[hybrid DFT (HSE06)] monoclinic AgYS₂ in No. 12: unit-cell edge length a = 14.97 Å, cell length b = 4.029 Å, c = 6.977 Å, density ρ = 4.598 g/cm^3, average nearest-neighbor distance ⟨d_NN⟩ = 2.577 Å, β (conventional cell) = 116.5 °
[DFT (r2SCAN)] orthorhombic Ir₅Ti in No. 65: unit-cell edge length a = 3.839 Å, cell length b = 11.61 Å, c = 3.845 Å, density ρ = 19.56 g/cm^3, average nearest-neighbor distance ⟨d_NN⟩ = 2.706 Å, minimum atomic pair distance r_min = 2.704 Å
[DFT (r2SCAN)] rhombohedral barium hexafluoroiridate(IV) in No. 166, K-for-Ba substitution, 1 in 8: unit-cell edge length a = 7.498 Å, c = 7.266 Å, average of the 12 shortest interatomic distances from the doping site = 2.893 Å, change in cell volume per atom = 0.291 %
[r2SCAN+rVV10] berndtite (tin disulfide) in No. 164, Ir-for-Sn substitution, 1 in 9: unit-cell edge length a = 3.659 Å, c = 5.779 Å, average of the 6 shortest interatomic distances from the doping site = 2.379 Å, change in cell volume per atom = -3.236 %
[DFT (r2SCAN)] tetragonal Zn₄Pt₅Sc in No. 123: unit-cell edge length a = 2.911 Å, c = 17.37 Å, density ρ = 14.46 g/cm^3, average nearest-neighbor distance ⟨d_NN⟩ = 2.673 Å, minimum atomic pair distance r_min = 2.642 Å
[r2SCAN+D3(BJ)] monoclinic Sb₄Te₃ in No. 12, As-for-Sb substitution (site 4 of 4), 1 in 24: unit-cell edge length a = 7.428 Å, cell length b = 4.290 Å, average of the 6 shortest interatomic distances from the doping site = 2.975 Å, change in cell volume per atom = -0.586 %
[DFT (r2SCAN)] rhombohedral YLaSbTe in No. 160: unit-cell edge length a = 4.491 Å, c = 22.10 Å
[DFT (r2SCAN)] Na2PdSe2 in Cmc21, Cl substituting for Se (site 2 of 2), 8.33% Cl: unit-cell edge length a = 3.715 Å, cell length b = 10.65 Å, c = 11.35 Å, average of the 2 shortest interatomic distances from the doping site = 2.635 Å, change in cell volume per atom = -0.142 %